Simulation summary

When RbSrCl₃ [R-3] is calculated with hybrid DFT (HSE06), the calculated band-gap energy is 6.6 eV.
We ran G0W0 with spin-orbit coupling on YOBr [P4/nmm] and found that its calculated band-gap energy is 6.6 eV.